crystal	symmetry	system	theory	remark	formation energy [eV]
LaScPd2	P4/mmm	neutral Pd-on-Sc antisite, 32-atom cell, from the pure elements	MACE-MPA-0 (machine-learned potential)	-	0.94
LaIrAl	Pnma	neutral Ir monovacancy, vs. pure elements, 24 atoms/cell	DFT-PBEsol	-	2.07
CrAl$_{7}$	Fm$\bar{3}$m	neutral Cr on the Al site (next to 12 Al), supercell of 32 atoms, under aluminum-rich conditions	rev-vdW-DF2	doubtful: it includes the strain energy of another functional's geometry	-0.64
kaliochalcite (KH$_{3}$Cu$_{2}$S$_{2}$O$_{10}$)	-	neutral Cu self-interstitial, vs. pure elements, 36 atoms/cell	r2SCAN+D3(BJ)	-	1.80
Li$_{2}$ScMnS$_{4}$	P2/m	neutral Cu in an interstitial position, vs. pure elements, 32 atoms/cell	AM05	doubtful: it includes the strain energy of another functional's geometry	0.58
Ti$_{4}$PdS$_{8}$	I$\bar{4}$m2	neutral S monovacancy (3-fold site), vs. pure elements, 26 atoms/cell	r2SCAN+SOC	-	2.26
Ga2Al2P3As	P1	neutral P-on-As antisite (next to 2 Al and 2 Ga), 32-atom cell, from the pure elements	DFT (LDA)	doubtful: it includes the strain energy of another functional's geometry	-0.18
double perovskite Ba$_{2}$MoNiO$_{6}$	-	neutral Mo on the Ni site, vs. pure elements, 40 atoms/cell	DFT-HSE06	not the ground state; doubtful: it includes the strain energy of another functional's geometry	0.07